formula	symmetry	system	theory	result
NbMo₈(110) surface	I4/mmm	6.7 Å thick film	r2SCAN	surface energy γ 3.15 J/m²
BaPt₃	R3̄m	Sr(Ba) defect, 1 in every 8 substituted	PBEsol	substitutional energy 0.16 eV
Ti₂NbSi₆	C222	Bi(Si) defect (14-fold site), 1 in every 24 substituted	HSE06	substitutional energy 2.25 eV
Ta₆Mo(101̄1) surface	R3̄	8.2 Å thick film	r2SCAN	electron work function 3.90 eV
Ti₅Hf₂C₂N₅	C2/m	-	HISS	DOS within ~0.4 eV of EF 0.252 states/eV per atom
YScSb₂	R3̄m	Hf(Y) defect, 1 in every 7 substituted	r2SCAN	lattice parameter a 4.256 angstrom; length of lattice vector c 20.80 angstrom; average of the 6 shortest interatomic distances from the doping site 2.959 angstrom; atomic volume change ΔΩ/Ω0 -1.643 %
RuAgCu₂	-	film with its surfaces parallel to the (112̄0) planes, with a thickness of about 8 Å	PBEsol	electron work function 4.42 eV
Ti6CuGa2	P-62m	(10-10) surface, 12.6 Å film	PBEsol	surface energy γ 2.22 J/m²